First-principles data

LAK on r2SCAN geometries predicts that a Ga atom (bonded to 4 O; 3.32 Å from the defect) at an O vacancy holding one H (charge +1; as H on metal; the missing O was bonded to 3 Ga; nearest metals Ga at 1.7 Å, Ga at 1.8 Å, Ga at 2.6 Å, Ga at 3.3 Å and Ga at 3.4 Å) in a-GaZnO (Ga:Zn = 5:1) (remark: such values missed their lab check; a learned potential made the glass; includes a lasting rearrangement of the glass) has a quadrupole interaction constant C_Q of the ⁷¹Ga nucleus of 26.1 MHz.

HSE06 on r2SCAN geometries gives a Ga atom (bonded to 5 O; 3.46 Å from the defect) at interstitial H (charge -1; as H on metal; nearest metals Zn at 1.6 Å, In at 2.0 Å, In at 2.7 Å, Ga at 3.1 Å and In at 3.4 Å) in amorphous 3:1:1 indium-gallium-zinc oxide (remark: such values missed their lab check; a learned potential made the glass; usually not the lowest form at this charge) a quadrupole interaction constant C_Q of the ⁷¹Ga nucleus of -11.1 MHz.

DFT (r2SCAN) predicts that a Ga atom (bonded to 5 O at 1.81 to 2.14 Å) in Ga2O3 with an amorphous structure (defect-free, quenched sample 8) (remark: such values missed their lab check; a learned potential made the glass) has a quadrupole interaction constant C_Q of the ⁷¹Ga nucleus of 21.7 MHz and an asymmetry η_Q of the quadrupole coupling tensor of 0.80.

DFT (r2SCAN) gives a Ga atom (bonded to 4 O; 3.77 Å from the defect) at interstitial H (charge -1; as H on metal; nearest metals Zn at 1.7 Å, Zn at 2.0 Å, Zn at 2.4 Å, Zn at 2.5 Å and Zn at 2.9 Å) in a-GaZnO (Ga:Zn = 1:5) (remark: such values missed their lab check; a learned potential made the glass; usually not the lowest form at this charge; the sign means little, as η is near 1) a quadrupole interaction constant C_Q of the ⁷¹Ga nucleus of -12.0 MHz and an asymmetry η_Q of the quadrupole coupling tensor of 0.92.

LAK on r2SCAN geometries gives a Ga atom (bonded to 4 O and 1 H; to 4 O without the defect; 1.83 Å from the defect) at an O vacancy holding one H (charge -1; as H on metal; the missing O was bonded to 2 Ga and 1 Zn; nearest metals Ga at 1.4 Å, Zn at 1.9 Å, Ga at 2.3 Å, Ga at 3.0 Å and Zn at 3.4 Å) in InGaZnO4 with an amorphous structure (remark: such values missed their lab check; a learned potential made the glass; it may ionize in a larger cell; metals trap two of the electrons, and in HSE06 such forms are almost never as stable as charge +1; the sign means little, as η is near 1) a quadrupole interaction constant C_Q of the ⁷¹Ga nucleus of 12.2 MHz.

HSE06 on r2SCAN geometries predicts that a Ga atom (bonded to 4 O; 3.28 Å from the defect) at an O vacancy (charge +2; the missing O was bonded to 2 Ga and 1 Zn; nearest metals Zn at 1.8 Å, Ga at 2.1 Å, Ga at 2.6 Å, Zn at 3.0 Å and Ga at 3.3 Å) in amorphous Ga-Zn oxide (Ga:Zn = 2:1) (remark: such values missed their lab check; a learned potential made the glass) has a quadrupole interaction constant C_Q of the ⁷¹Ga nucleus of -13.3 MHz.

LAK on r2SCAN geometries gives a Ga atom (bonded to 4 O; 2.93 Å from the defect) at interstitial H (charge -1; as H on metal; nearest metals Zn at 1.8 Å, In at 2.0 Å, Zn at 2.6 Å, Ga at 2.8 Å and Ga at 2.9 Å) in amorphous 1:3:2 indium-gallium-zinc oxide (remark: such values missed their lab check; a learned potential made the glass; usually not the lowest form at this charge) a quadrupole interaction constant C_Q of the ⁷¹Ga nucleus of 11.8 MHz.

DFT (r2SCAN) gives a Ga atom (neighbours O at 1.80, 1.80 and 1.83 Å; H at 1.69 Å; nearest metal Ga at 3.04 Å; 1.69 Å from the defect) at an O vacancy holding two H (charge +2; as one H on metal and a hydroxyl; the missing O was bonded to 2 Ga and 1 Zn; nearest metals Ga at 1.8 Å, Ga at 1.9 Å, Zn at 2.6 Å, Zn at 3.2 Å and Ga at 3.4 Å) in amorphous 1:3:6 indium-gallium-zinc oxide (remark: such values missed their lab check; a learned potential made the glass) a quadrupole interaction constant C_Q of the ⁷¹Ga nucleus of 16.8 MHz and an asymmetry η_Q of the quadrupole coupling tensor of 0.32.